We ran rev-vdW-DF2 on the reaction Ta(CH3O)2(NH3)* → Ta(CH3O)(NH3)* + CH3O* on N-terminated ε-TaN(10-11) and found that its d(Ta–O) at the transition state for the bond being cleaved is 3.20 angstrom, its abs(ν_imag) at the TS, rigid slab is 70 cm⁻¹, its transition-state net Bader charge of the adsorbate is 0.29 e and its ZPVE correction to the forward barrier height is -0.04 eV.